Calculated properties

DFT-PBEsol run on PdSn4, (110) film, about 8 Å thick, with Al for the outermost Sn (remark: doubtful) finished: DOS near EF (about ±0.2 eV) = 0.540 states/eV per atom
DFT-PBEsol run on CoNi2Cu (110) surface [Pmm2], 8.0-Å-thick slab finished: E_surf = 2.14 J/m2